SiHI adsorbed on Mo(321)
functional: rev-vdW-DF2
remark: some starts fell apart, so it may be short-lived
shortest adsorbate-to-substrate Si–Mo bond distance: 2.48 Å
shortest adsorbate-to-substrate H–Mo bond distance: 1.88 Å
r(Si–H) within the adsorbate: 1.69 Å
r(Si–I) within the adsorbate: 2.48 Å